We ran PBEsol on CaCd3 [Pm-3m, #221] and found that its formation energy is -0.23 eV per atom. Experimentally, CaCd3 (phase not stated) has a formation enthalpy of -30 kcal/mol (298 K).